{"formula": "Ga4N2PAs", "sg": "#25", "case": "O_N, dopant: O, 25%", "xc": "BEEF-vdW", "theoretical E_gap (HOMO-LUMO) [eV]": 0.000}
{"formula": "SrSnO3", "sg": "#167", "xc": "DFT (PBEsol)", "theoretical Eg [eV]": 1.92, "measured": "SrSnO3 (Pnma): band gap 4.16 eV"}
{"formula": "MgInVO4", "sg": "Imma", "case": "Cd substituting for In, 1 in 4", "xc": "HSE06 hybrid DFT", "total spin magnetic moment of the cell [μB]": 7, "largest atomic spin magnetic moment [μB]": 1.661}
{"formula": "Fe2Sc4SiGe3", "sg": "#8", "xc": "MACE-MPA-0 (machine-learned potential)", "S-wave velocity of the polycrystalline material [km/s]": 3.086, "Debye characteristic temperature from elastic data [K]": 397.1}
{"formula": "SrTlO2Br", "sg": "P21/m", "xc": "DFT (PBEsol)", "remark": "without LO-TO splitting", "maximum zone-center phonon frequency (no LO-TO splitting) [cm⁻¹]": 579}
{"formula": "LiLa2FeO6", "sg": "#148", "case": "Rh_Fe, sublattice concentration 1/4", "xc": "r2SCANh", "remark": "not the ground state", "theoretical E_gap (HOMO-LUMO) [eV]": 1.111, "total spin magnetic moment of the cell [μB]": 11, "largest atomic spin magnetic moment [μB]": 2.615}
{"formula": "CaYS2", "sg": "#194", "xc": "SevenNet-0 (machine-learned potential)", "atomic volume [Å³ per atom]": 22.7}
{"formula": "Ag2PdO2", "sg": "#71", "case": "(010) face, 6.7 Å thin film", "xc": "HSE06 hybrid DFT", "theoretical Eg [eV]": 0.00}